Calculated properties

* Ge (Fd-3m) doped with 0.781 at.% substitutional Mg (3.4×10²⁰ cm⁻³), neutral dopants on a regular lattice, r2SCAN cell of the dopant-free crystal, SOC off, L valley used for the CBM: r2SCAN meta-GGA (remark: not checked against measurements) depth of the Fermi level below the VBM (pristine host, same hole density, compensating jellium) 0.327 eV
* γ-InSe (R3m) with Cd on 6.25% of the In sites (1.1×10²¹ cm⁻³), bulk layered crystal, periodic array of neutral dopants, site beside 3 Se and 1 In (in its layer's lower half, along z), at the undoped r2SCAN+rVV10 lattice, site symmetry 3m, no spin-orbit coupling: r²SCAN on r²SCAN+rVV10 geometries (remark: not checked against measurements; another form is close in energy, and other methods may prefer it) rigid-band EV − EF of the undoped host at the same hole density 0.465 eV, g(EF) of the undoped host in the rigid-band model at equal hole concentration 4.1e+21 per eV per cm³